* double perovskite Ba2InNbO6: G0W0 with the Bethe-Salpeter equation (from r²SCAN) theoretical optical gap by G0W0 and the Bethe-Salpeter equation 4.45 eV, energy of the lowest direct exciton by G0W0 and the Bethe-Salpeter equation 4.51 eV, theoretical binding energy of the exciton that the optical gap counts 1.02 eV
* Ca2Pt3O8 (space group R-3m, rhombohedral): G0W0 with the Bethe-Salpeter equation (from r²SCAN) (remark: estimated for the indirect exciton, with the direct one at 2.30 eV) theoretical optical gap by G0W0 and the Bethe-Salpeter equation 2.17 eV
* Sc4In2O9 (space group P-3c1, trigonal): G0W0 with the Bethe-Salpeter equation (from r²SCAN) theoretical optical gap by G0W0 and the Bethe-Salpeter equation 5.54 eV, energy of the lowest direct exciton by G0W0 and the Bethe-Salpeter equation 5.54 eV, theoretical binding energy of the exciton that the optical gap counts 0.31 eV